| Compound | Space group | System | Functional | Remark | Result |
|---|---|---|---|---|---|
| CaRhGe2 | C2/m | Ru substituting for Rh, 1 in 8 | r2SCAN | - | lattice constant a 16.43 Å; lattice constant b 8.860 Å; lattice constant c 4.397 Å; mean distance from the doped site to its 5 nearest neighbours 2.481 Å; change in volume per atom 0.130 % |
| NiAlS2 | I-42d | neutral Al-on-Ni antisite, 32-atom cell | PBEsol | - | density of states within about 0.4 eV of the Fermi level 0.504 states/eV per atom; spin polarisation near the Fermi level -49.85 %; net spin moment of the cell 4.958 μB; largest spin moment on one atom 0.701 μB |
| Nb2Ru6B | Fm-3m | (111) surface, 4.5 Å film | BEEF-vdW | - | density of states within about 0.2 eV of the Fermi level 1.383 states/eV per atom |
| Pd₃B | #62 | substitutional Co on the Pd site (Co_Pd) (14-fold site), 1/24 substitution | r2SCAN | - | substitution energy 0.84 eV |
| CdZn₂S₂Se | #186 | (101̄0)-oriented surface, slab thickness = 6.8 Å | HSE06 | - | theoretical band gap 2.80 eV |
| Zr₆ZnBiSb | #174 | - | OFR2 | doubtful: it includes the strain energy of another functional's geometry | formation energy -0.49 eV per atom |
| Mn₈Co₃NiAl₄ | #215 | - | PET-OMat-S (machine-learned potential) | - | formation energy -0.27 eV per atom |
| W2ReMo2S6Se4 | Cm | - | r2SCAN+D3(BJ) | - | density 7.293 g/cm³; mean distance to the nearest neighbour 2.425 Å; lattice constant a 15.75 Å; lattice constant b 3.256 Å; lattice constant c 11.15 Å; β of the conventional cell 92.69 ° |
| TiIrGe | #194 | substitutional Zr on the Ti site (Zr_Ti), 1/12 substitution | PBEsol | - | density of states within about 0.4 eV of the Fermi level 0.617 states/eV per atom |
| Zr₆PdSn₂ | #157 | - | r2SCAN-L | - | density of states within about 0.4 eV of the Fermi level 0.973 states/eV per atom |
| Ba2Hf3O8 | C2/m | - | r2SCAN | - | electron effective mass 0.72 electron masses |
| Sn₃Ge₂S₅Se₅ | #8 | nanosheet, 1 layer thick | rVV10 | - | cleavage energy 0.38 J/m² |
| TiWPt₂Si₄ | #123 | - | r2SCAN | - | density of states within about 0.4 eV of the Fermi level 0.446 states/eV per atom |
| YAgS₂ | #113 | (001)-oriented surface, slab thickness = 16.3 Å | SevenNet-0 (machine-learned potential) | - | surface energy 0.50 J/m² |
| Gd2SCl4 | C2/c | neutral S-on-Cl antisite (next to 2 Gd), 28-atom cell, from the pure elements | r2SCAN | doubtful: it includes the strain energy of another functional's geometry | formation energy 2.75 eV |
| La2IrRhB2N2 | P-4m2 | (001) surface, 7.5 Å film | r2SCAN | - | density of states within about 0.2 eV of the Fermi level 0.276 states/eV per atom |